Simulation summary

compound	case	method	remark	lowest principal value of the static dielectric constant κ	middle eigenvalue of ε_static	largest principal component of the total (electronic + ionic) static dielectric tensor
perovskite SrTiO3 with 6 Ca for Sr and 6 Zr for Ti in 8 formula units	one quasi-random cell, stress-free, space group P1, pseudocubic axes a ≤ b ≤ c, single domain at 0 K and fixed strain	DFT-PBEsol	the same calculation in r2SCAN+rVV10 missed its lab check; the perovskite cell's tilts and polarity may come from its cation order; the cell is polar, so this may be a frozen ferroelectric's response; omits the quantum motion that keeps real SrTiO3 non-polar	31.8	47.3	83.4